First-principles data

Li2Zr3Sn3N in P63/mcm
functional: PBEsol
ΔHf: -0.83 eV/atom

Cs8PbSn3Te12 in C2
functional: HSE06+D3
ΔHf: -0.81 eV/atom